Calculated properties

As on Ga's site with added H near the interface of Al2O3 on As-terminated In0.5Ga0.5As(001), 5.5 Å into the In0.5Ga0.5As from interface 1, the upper As-terminated (001) face of In0.5Ga0.5As against Al2O3
functional: HISS
remark: one site in one model; shallow levels aren't counted; the passivant doesn't stay bonded at the defect
lowest-energy charge state with the Fermi level at the In$_{0.5}$Ga$_{0.5}$As valence band edge: 1 e
charge state with the lowest formation energy for E$_{F}$ at the CBM of In$_{0.5}$Ga$_{0.5}$As: -1 e

As vacancy in the interfacial region of pseudomorphic In$_{0.5}$Al$_{0.5}$As on In$_{0.5}$Ga$_{0.5}$As(001), 2.2 Å into the In0.5Al0.5As from interface 1, at a site bonded to 2 Al + 2 In
functional: TASK
remark: one site in one model; shallow levels aren't counted
lowest-energy charge state with the Fermi level at the In$_{0.5}$Ga$_{0.5}$As valence band edge: 1 e
charge state with the lowest formation energy for E$_{F}$ at the CBM of In$_{0.5}$Ga$_{0.5}$As: -1 e